Simulation summary

Compound  Space group  Case  Functional  Remark  Isotropic hyperfine coupling constant of ⁶⁷Zn [MHz]  ⁶⁷Zn dipolar hyperfine coupling T (A∥ = a_iso + 2T) [MHz]
wurtzite ZnO  P63mc  Bi on Zn's site, charge +2, spin 1/2, about C3v symmetry, nucleus: Zn with 4 O at 1.93 to 2.08 Å, 2.08 Å from the atom with the most spin, mean of 3 alike  DD-PBE0 on HSE06 geometries  the isotropic part lacks core polarization  -3.99  0.40
indium gallium zinc oxide (InGaZnO4)  P2/m  Zn_{Ga}-V_{O} associate, Ga and Zn ordered in rows, charge 0, spin 1/2, on the O site with 2 Ga and 2 Zn at a mean 1.99 Å, about Cs symmetry, nucleus: Zn with 4 O at 1.97 to 2.21 Å, with the most spin, mean of 2 alike  PBEsol on HSE06 geometries  this charge is never the stable one; the isotropic part lacks core polarization  153  5.11
alpha-aluminium oxide  -  Zn_{Al}-H_{i} associate, charge +1, spin 1/2, about C1 symmetry, nucleus: Zn with 4 O at 1.83 to 2.23 Å and 1 H at 2.03 Å, part of the defect, 2.59 Å from the atom with the most spin  PBEsol on HSE06 geometries  the isotropic part lacks core polarization  -7.16  2.74
zinc-blende gallium monophosphide  F-43m  Cd_{Ga}-Zn_{Ga} associate, charge -1, spin 1/2, about Cs symmetry, nucleus: Zn with 4 P at 2.34 to 2.39 Å, part of the defect, 2.36 Å from the atom with the most spin  r²SCAN on HSE06 geometries  the isotropic part lacks core polarization  -12.6  2.78
wurtzite aluminium nitride  P6_3mc  Mg_{Al}-Zn_{Al} associate, charge +1, spin 3/2, about C1 symmetry, nucleus: Zn with 4 N at 1.92 to 2.07 Å, part of the defect, 4.92 Å from the atom with the most spin  HSE06  the ground state is unsure; the isotropic part lacks core polarization  -44.8  -2.19
cubic indium sesquioxide  -  Ti_{In}-Zn_{In} associate, charge +1, spin 1/2, on the In site with 6 O at a mean 2.19 Å and the In site with 6 O at a mean 2.19 Å, about C1 symmetry, nucleus: Zn with 4 O at 1.98 to 2.13 Å, part of the defect, 2.68 Å from the atom with the most spin  HSE06  a lower, rearranged state exists; the isotropic part lacks core polarization  -15.9  1.04